PBEsol + Boltzmann transport with a constant relaxation time gives Li₂Si (space group R3̄m, no. 166) (r2SCAN structure) (remark: the same calculation in r2SCAN missed its lab check on Hall coefficients for a constant mean free path; so anisotropic that a polycrystal's value can lie far from the mean) an ordinary Hall coefficient for B ∥ a and ωcτ ≪ 1 at 295 K (RH < 0 for electrons) of -3.79 ×10⁻¹⁰ m³/C, a low-field ordinary Hall coefficient RH at 295 K for B ∥ c of -0.780 ×10⁻¹⁰ m³/C and a direction-averaged ordinary low-field Hall coefficient RH at 295 K (negative for electrons) of -2.79 ×10⁻¹⁰ m³/C.